Computed values

Formula & Symmetry & System & Method & Remark & Result \\
\hline
Fe$_{8}$Al$_{5}$ZnGe$_{2}$ & Amm2, No. 38 & close dopant pair & MACE-MPA-0 (machine-learned potential) & doubtful: it relaxed to a cell whose proportions differ from the given one's by over 8% & interaction energy of the pair (negative for attraction) -0.163 eV \\
clinopyroxene MgGeO3 & C2/c & B substituting for Ge, 25% B & AM05+SOC & - & net spin moment of the cell 1 μB; largest spin moment on one atom 0.570 μB; largest orbital moment on one atom, in size 0.006 μB \\
BaNiAuP & P4/nmm, No. 129 & (100) slab, 7.7-Å-thick slab & HISS & - & computed band gap 0.00 eV \\
La5Pb2O12 & C2/m & - & DFT-PBEsol & - & mean distance from Pb to its 6 nearest neighbours 2.173 Å \\
rhombohedral BiFeO$_{3}$ & R3c, No. 161 & Se$_{\mathrm{Fe}}$, 1/8 substitution & r2SCAN+rVV10 & - & substitution energy 4.75 eV \\
Ga$_{4}$AlP$_{3}$Sb$_{2}$ & Cm, No. 8 & (010) slab, 4.0-Å-thick slab & DFT-r2SCAN & - & ionization energy 5.52 eV \\
Hf$_{3}$RhS$_{6}$ & R$\bar{3}$, No. 148 & (11$\bar{2}$0) slab, 6.1-Å-thick slab & HSE03 & doubtful: it includes the strain energy of another functional's geometry & surface energy 0.59 J/m2 \\
alpha-CaF$_{2}$ & - & O$_{\mathrm{F}}$, O doping level: 3.12% & r2SCAN+D4 & - & net spin moment of the cell 1 μB; largest spin moment on one atom 0.870 μB \\
Rb$_{4}$OBr$_{2}$ & I4/mmm, No. 139 & (100) slab, 8.1-Å-thick slab & PBEsol+D3 & doubtful: it includes the strain energy of another functional's geometry & surface energy 0.31 J/m2 \\
δ-Al$_{3}$Ni$_{2}$ & P$\bar{3}$m1, No. 164 & (11$\bar{2}$0) slab, 6.0-Å-thick slab & DFT (LDA) & - & work function 4.88 eV \\
CaO4Cl2 & Ccce & sheet, 2 layers & HISS & - & ionization energy 6.25 eV \\
Al3P2As & P-4m2 & neutral As-on-Al antisite (site 2 of 4), 48-atom cell, from the pure elements & MACE-MPA-0 (machine-learned potential) & - & defect formation energy 2.41 eV \\